First-principles data

HSE predicts that Y replacing Ti in rutile titanium dioxide in P42/mnm (defect charge 0, electron spin 1/2, point symmetry ~C1) has a total net spin on oxygen atoms of 1.07 electrons, a total net spin on titanium atoms of -0.07 electrons and a total net spin on yttrium atoms of 0.00 electrons.
r²SCAN on HSE06 geometries predicts that the Sc-Ta pair (Sc_Zr–Ta_Zr) in baddeleyite (zirconia) (defect charge -1, electron spin 1/2, point symmetry ~C1) has a total net spin on oxygen atoms of 0.24 electrons, a total net spin on scandium atoms of 0.00 electrons, a total net spin on tantalum atoms of 0.59 electrons and a total net spin on zirconium atoms of 0.17 electrons.